Computed values

- C₂₆H₂₆Br₂N₂Te₃ in P-1: r2SCAN+D3(BJ) wavenumber of the lowest-lying optical phonon at the Brillouin zone centre (negative if imaginary) 17.78 cm-1